Calculated properties

According to HSE06+D3(BJ), V₂S₅ (P2₁/m, #11) has a calculated direct band gap of 0.505 eV.